DFT results

Compound, Space group, Case, Theory, Remark, net magnetization [μB/atom]
Ba2SrFe2SnO9, P-3m1, -, DFT (PBEsol), -, 0.5
ZrVS4, Pc, -, HSE03, -, 0.2
elemental iron (Fe), Fm-3m, "(111) face, slab thickness = 5.9 Å", rMS-RPBEl, doubtful, 2.8
Ti5MnIr6, P2/m, -, hybrid DFT (HSE06), not the ground state, 0.4
americium diiodide (AmI2), P2_1/c, "(001) face, slab thickness = 7.6 Å", DFT (r2SCAN), -, 2.3
MnNiP, P4/nmm, "(001) face, slab thickness = 11.6 Å", DFT (r2SCAN), -, 1.3
YMn2Si2, I4/mmm, -, hybrid DFT (HSE06), -, 1.4
SnTaVS6, Cm, -, DFT-LDA, -, 0.2
MnGeTe3, R-3, -, HSE12, -, 0.8
KTlInTiCl6, R3, -, DFT (PBEsol), -, 0.1
Ta2CrS5Se, Cm, -, DFT-LDA, -, 0.2
L12 UPb3, -, -, DFT-LDA, not the ground state, 0.6
Fe2Co2PtNi, P-3m1, "(10-10) face, slab thickness = 7.0 Å", hybrid DFT (HSE06), "doubtful: the cells may differ in a second way, such as a distortion that only some of them made, so their differences needn't come from the stated change", 1.9
BaSr2FeO5, Immm, "(010) surface, 11.7 Å film", DFT (PBEsol), -, 0.4
Sc2MnRh3, Cmmm, "(010) face, slab thickness = 13.1 Å", DFT (PBEsol), -, 0.7
FeCo2Pt5Ni2, P2/m, "(110) surface, 9.2 Å film", DFT (PBEsol), -, 1.0
InSnCrF6, P3, -, rev-vdW-DF2, -, 0.3
CoPtNi2Al2, P4mm, "(110) face, slab thickness = 8.0 Å", hybrid DFT (HSE06), -, 0.3
TaCo8, I4/mmm, "(101) face, slab thickness = 9.6 Å", DFT (PBEsol), -, 1.2
vanadium(IV) selenide (VSe2), P-6m2, "2D form, 3 ML", r²SCAN+D3(BJ), -, 0.3
Sc2Co3Ga, P6_3/mmc, -, DFT (PBEsol), doubtful: it relaxed to a cell whose proportions differ from the given one's by over 8%, 0.0
Rb2MnHgCl6, Fm-3m, "(100) face, slab thickness = 7.2 Å", DFT-LDA, "not the ground state; doubtful: the run may have ended in a false, metastable or unconverged electronic or spin state", 0.3
CaFePC, P4/nmm, -, DFT (r2SCAN), -, 0.3
Cs2LiFeCl6, Fm-3m, "(110) face, slab thickness = 14.1 Å", MS-PBEl, not the ground state, 0.5